{"compound": "am-InGaZnO₄", "system": "Ga atom (bonded to 4 O; 1.62 Å from the defect) at an O vacancy (charge +2; the missing O was bonded to 2 Ga and 1 Zn; nearest metals Ga at 1.6 Å, Zn at 1.9 Å, Zn at 2.5 Å, Ga at 2.8 Å and Zn at 3.1 Å)", "method": "DFT-r2SCAN", "remark": "such values missed their lab check; a learned potential made the glass; includes a lasting rearrangement of the glass", "⁷¹Ga C_Q [MHz]": -15.2, "asymmetry ηQ of the quadrupole coupling tensor": 0.60}